{"formula": "Ga2AlP3", "sg": "Imm2", "case": "(100) surface, 7.7 Å film", "xc": "DFT (PBEsol)", "E_vac − E_CBM [eV]": 4.3}
{"formula": "AlCu3In2O6(100) surface", "sg": "C2/m", "case": "14.3 Å film", "xc": "DFT-LDA", "E_vac − E_CBM [eV]": 5.9}